DFT results

Y3H2 (space group P63/mmc) was studied in r2SCAN+rVV10, where its formation energy equals -0.47 eV per atom.

Ca7Sn16ReO32 (space group Cm) was studied in DFT-r2SCAN, where its formation energy equals -1.95 eV per atom.

Within DFT-r2SCAN, RhPS (space group P213) is found to have a formation energy of -0.85 eV per atom.

BaPbCl2F2 (space group P4mm) was studied in DFT-HSE06, where its formation energy equals -2.64 eV per atom.

Within DFT-r2SCAN, IrCu3 (space group Pm-3m) is found to have a formation energy of 0.11 eV per atom.

Within r2SCAN+rVV10, CaSb2Te4 (space group R-3m) is found to have a formation energy of -0.60 eV per atom.

ZnInAsSe (space group I212121) was studied in DFT-r2SCAN, where its formation energy equals -0.57 eV per atom.

AgGe3S8F48 (space group C2/m) was studied in r2SCAN+rVV10, where its formation energy equals -1.95 eV per atom.

Within DFT-r2SCAN, Nb3O (space group R-3c) is found to have a formation energy of -0.97 eV per atom.

Y4BCl5 (space group C2/m) was studied in r2SCAN+rVV10, where its formation energy equals -2.01 eV per atom.

Fe3AlGe (space group R-3m) was studied in DFT-r2SCAN, where its formation energy equals -0.07 eV per atom.

yttrium oxyselenide (Y2O2Se) (space group P-3m1) was studied in DFT-HSE06, where its formation energy equals -3.29 eV per atom.

Within DFT-r2SCAN, CuHgInTe3 (space group I-42d) is found to have a formation energy of -0.31 eV per atom.

Within DFT-r2SCAN, CaSc7Hf16N16 (space group Fmmm) is found to have a formation energy of -1.55 eV per atom.

Within r2SCAN+rVV10, lithium orthothiophosphate (Li3PS4) (space group I-42m) is found to have a formation energy of -1.07 eV per atom.

Sr2RuNbO6 (space group P4/mbm) was studied in DFT-r2SCAN, where its formation energy equals -2.67 eV per atom.

chalcopyrite lithium indium selenide was studied in r2SCAN+rVV10, where its formation energy equals -1.03 eV per atom.

Within DFT-r2SCAN, Zr4Pt2O (space group Fd-3m) is found to have a formation energy of -1.54 eV per atom.

Y2ScN3 (space group C2/c) was studied in DFT-HSE06, where its formation energy equals -1.84 eV per atom.

Within DFT-HSE06, YMoB4 (space group Pbam) is found to have a formation energy of -0.69 eV per atom.

MgSi12O24 (space group P1) (NSP calculation) was studied in DFT-r2SCAN, where its formation energy equals -2.84 eV per atom.

Within DFT-HSE06, Sr3Ti6SnO16 (space group P1) (NSP calculation) is found to have a formation energy of -3.06 eV per atom.

In2Hf4N3 (space group P-3m1) was studied in DFT-r2SCAN, where its formation energy equals -1.31 eV per atom.

titanium tritelluride (TiTe3) (space group P21/m) was studied in vdW-DF3-opt2, where its formation energy equals -0.51 eV per atom.